DFT results

compound, space group, theory, remark, result
TiVW6, P4/mmm, HSE06, -, calculated electronic band gap 0.0 eV
ordered Cd0.5Hg0.5Te, R3m, r²SCAN, doubtful: the gap is so narrow that the bands may be crossed or inverted, calculated electronic band gap 0.1 eV
YSc2Ga2N5, R-3m, GGA-PBEsol, without LO-TO splitting, highest-frequency Γ mode without LO–TO splitting 638 cm^-1
BeZn3Te4, P-43m, HSE06, doubtful: it includes the strain energy of another functional's geometry, ZnTe–BeTe mixing energy (F-43m endmembers as reference) 15.02 meV atom⁻¹
InAl3AsSb3, Amm2, PET-MAD-S 1.6 (machine-learned potential), -, E_form -0.3 eV/atom
TeBr3, Cm, HSE06+D3, -, calculated Eg (direct) 2.933 eV
InAlGa2Se6, Cm, MACE-MPA-0+D3(BJ) (machine-learned potential), -, bulk modulus 55 GPa
hexagonal tungsten carbide, P-6m2, GGA-PBEsol, without LO-TO splitting, highest-frequency Γ mode without LO–TO splitting 624 cm^-1